DFT results

compound & symmetry & system & theory & ⁹Be hyperfine tensor principal value of least absolute size [MHz] & principal ⁹Be hyperfine coupling of middle magnitude [MHz] & ⁹Be hyperfine eigenvalue with the largest magnitude [MHz] \\
\hline
4H-silicon carbide & #186 & beryllium–beryllium defect pair ($\mathrm{Be_{Si}}$–$\mathrm{Be_{Si}}$), 4H polytype, charge -1, spin 1/2, on the hexagonal site of Si and the hexagonal site of Si, about C1 symmetry, nucleus: Be with 3 C at 1.80 to 1.81 Å, part of the defect, 3.86 Å from the atom with the most spin & HSE06 & -0.20 & 0.26 & 0.42 \\
diamond (carbon) & - & beryllium–vacancy defect pair ($\mathrm{Be_{C}}$–$\mathrm{Va_{C}}$), charge -2, spin 1, about C3v symmetry, nucleus: Be with 3 C at 1.73 Å, part of the defect, 2.32 Å from the atom with the most spin & HSE06 & 5.58 & 6.28 & 6.28 \\